Simulation summary

formula, symmetry, system, functional, remark, result, experiment
GaAs, -, -, PBE, -, bulk modulus B 61 GPa, bulk modulus = 75 GPa (cubic)
K2Pb2Si2O7(10-10), P-3, film 5.0 angstroms in thickness, PBEsol, -, computed smallest valence-to-conduction band gap at the same k-point 3.243 eV, -
InGaAsSb(11-20), R3m, film 6.6 angstroms in thickness, PBE, -, IP 4.78 eV, -
Cu2InAlO4(10-10), P-3m1, film 5.4 angstroms in thickness, SevenNet-l3i5 (machine-learned potential), -, surface energy σ 0.53 J m⁻², -
AuCuSn2, P-3m1, "(10-10) surface, 3.7 Å film", MACE-MPA-0 (machine-learned potential), -, surface energy σ 0.47 J m⁻², -
hexagonal close-packed Zr, -, -, RPBE, -, electronic density of states near the Fermi level (within about 0.2 eV) 0.985 states/eV per atom, -
rock-salt ScC, Fm-3m, -, LDA, -, average volume per atom 12.2 Å3/atom, -
Al2PAs, R3m, "neutral As vacancy, 28-atom cell", r2SCAN, doubtful, total magnetic moment per cell 1 μ_B, -
L12 Ni3Fe(1 1 1), Pm-3m, film 6.1 angstroms in thickness, LDA, doubtful: it includes the strain energy of another functional's geometry, surface energy σ 2.58 J m⁻², -
Sn2GeSeTe2(11-20), P3m1, film 8.5 angstroms in thickness, HSE06@PBE, -, IP 4.73 eV, -
CoNi2Si6, P-3m1, -, WC, -, electronic density of states near the Fermi level (within about 0.2 eV) 0.196 states/eV per atom, -
InBAsBi(11-20), R3m, film 6.2 angstroms in thickness, r2SCAN, -, computed bandgap 0.00 eV, -